At the LDA level, the point defect Pb_Ga (site 2 of 3) in AlGaO3 [Cm, #8] (1 in 9) shows a net spin magnetization integrated over the cell of 0.926 Bohr magnetons and a largest single-site spin moment (m_max) of 0.408 Bohr magnetons.

At the GGA-PBEsol level, the point defect Ti_Cd in stannite-type CdCu2SnTe4 (1 in 4) (remark: doubtful) shows a net spin magnetization integrated over the cell of 0.445 Bohr magnetons and a largest single-site spin moment (m_max) of 0.353 Bohr magnetons.

According to r²SCAN, a neutral Ti vacancy (site 1 of 3) in LiTi3O6 [R3] (40-atom cell) has a net spin magnetization integrated over the cell of 0.000 Bohr magnetons and a largest single-site spin moment (m_max) of 0.000 Bohr magnetons.

According to r²SCAN, the neutral point defect V_In (site 1 of 2) in CdGeIn2O6 [R3, #146] (40-atom cell) has a net spin magnetization integrated over the cell of 2.999 Bohr magnetons and a largest single-site spin moment (m_max) of 0.533 Bohr magnetons.

According to GGA-PBEsol, the point defect Si_Al (site 1 of 6) in ordered In0.25Al0.75As0.875Sb0.125 [P3m1, #156] (1 in 18) (remark: doubtful) has a net spin magnetization integrated over the cell of 0.132 Bohr magnetons and a largest single-site spin moment (m_max) of 0.022 Bohr magnetons.

According to r²SCAN, the neutral point defect Ga_As in chalcopyrite Ga0.5Al0.5As [I-42d, #122] (40-atom cell) has a net spin magnetization integrated over the cell of 2 Bohr magnetons and a largest single-site spin moment (m_max) of 0.273 Bohr magnetons.

At the N12 level, the point defect Si_P in chalcopyrite P2SnZn (1 in 16) (remark: doubtful) shows a net spin magnetization integrated over the cell of 0.167 Bohr magnetons and a largest single-site spin moment (m_max) of 0.027 Bohr magnetons.

According to optB86b-vdW, the point defect Ca_Y in delafossite CuO2Y [R-3m, #166] (1 in 7) (remark: doubtful: the moment doesn't fit the electron count, so bands are partly filled on this k-mesh) has a net spin magnetization integrated over the cell of 0.567 Bohr magnetons and a largest single-site spin moment (m_max) of 0.065 Bohr magnetons.

According to HLE17, Ta substituting for Al in ScAlO3 perovskite [Pnma] (12.5% Ta) has a net spin magnetization integrated over the cell of 2 Bohr magnetons and a largest single-site spin moment (m_max) of 1.143 Bohr magnetons.

At the GGA-PBEsol level, the point defect Ca_La in Ba2LaO6Ta [R-3, #148] (1 in 4) shows a net spin magnetization integrated over the cell of 1 Bohr magnetons and a largest single-site spin moment (m_max) of 0.067 Bohr magnetons.

At the WC level, the neutral point defect Nb_i in Ag3NbSe2Te2 [Cmm2, #35] (32-atom cell) shows a net spin magnetization integrated over the cell of 1 Bohr magnetons and a largest single-site spin moment (m_max) of 0.607 Bohr magnetons.

According to HISS, the point defect Sb_Cr in CrN [I4/mmm, #139] (1 in 16) has a net spin magnetization integrated over the cell of 2.434 Bohr magnetons and a largest single-site spin moment (m_max) of 2.823 Bohr magnetons.

At the LDA level, the point defect Ag_Si in chalcopyrite As2MgSi (1 in 16) (remark: doubtful) shows a net spin magnetization integrated over the cell of 0.008 Bohr magnetons and a largest single-site spin moment (m_max) of 0.000 Bohr magnetons.

According to r²SCAN, Ni substituting for Ga (3-fold site) in FeGa3 [P42/mnm] (1 in 24) (remark: doubtful) has a net spin magnetization integrated over the cell of 5 Bohr magnetons and a largest single-site spin moment (m_max) of 1.806 Bohr magnetons.

At the HSE06 level, the neutral point defect Ga_Sb in ordered Ga0.75Al0.25P0.5Sb0.5 [C2, #5] (32-atom cell) (remark: doubtful) shows a net spin magnetization integrated over the cell of 2 Bohr magnetons.

According to r²SCAN, K substituting for Ba in Ba3Ga3Si2NbO14 [P321] (1 in 6) has a net spin magnetization integrated over the cell of 1 Bohr magnetons and a largest single-site spin moment (m_max) of 0.432 Bohr magnetons.